DFT results

beta-Y2Si2O7 (C2/m), +2% biaxial strain in the (001) plane by r2SCAN => maximum distance from Y to its first-shell neighbors 2.351 Å, strain along the (001) plane normal -2.282 %
Y2TeSeF2 (C2/m), (010) plane strained biaxially by +0.5% by r2SCAN => maximum distance from Y to its first-shell neighbors 3.013 Å, strain along the (010) plane normal -0.351 %
Y2SSe2 (Immm), (100) plane strained biaxially by -3% by r2SCAN => maximum distance from Y to its first-shell neighbors 2.842 Å, strain along the (100) plane normal 1.175 %
YGe3 (Cmcm), (010) plane strained biaxially by +1.6% by PBEsol => maximum distance from Y to its first-shell neighbors 3.212 Å, strain along the (010) plane normal -1.061 %
CrB-type YSi by r2SCAN => maximum distance from Y to its first-shell neighbors 3.132 Å
Y2ScInN4 (Pmm2), -1.2% uniaxial strain along [001] by r2SCAN => maximum distance from Y to its first-shell neighbors 2.444 Å, ⟨ε⊥⟩ 0.264 %
YSeO3F (P21/m), +1.5% uniaxial strain along [100] by r2SCAN => maximum distance from Y to its first-shell neighbors 2.396 Å, ⟨ε⊥⟩ -0.330 %
Y2Se3 (C2/m), (001) plane strained biaxially by +1.5% by HSE06 => maximum distance from Y to its first-shell neighbors 2.956 Å, strain along the (001) plane normal -1.083 %